First-principles data

formula	space group	theory	bulk modulus [GPa]
CdSiAs₂	P4̄m2	r2SCAN	67